{"formula": "gaseous GeMe2⁺", "case": "doublet, cation of: dimethylgermanium", "xc": "ωB97X-D3(BJ)", "zero-point energy correction [eV]": 1.943}
{"formula": "gaseous IrHCl⁻", "case": "triplet, anion of: chlorohydridoiridium", "xc": "ωB97X-D3(BJ)", "zero-point energy correction [eV]": 0.191}
{"formula": "gaseous GeMe2I2⁻", "case": "doublet, anion of: diiododimethylgermane", "xc": "ωB97X-D3(BJ)", "zero-point energy correction [eV]": 2.015}
{"formula": "gaseous Sn(NEtMe)4", "case": "name: tetrakis(ethylmethylamido)tin", "xc": "ωB97X-D3(BJ)", "zero-point energy correction [eV]": 12.092}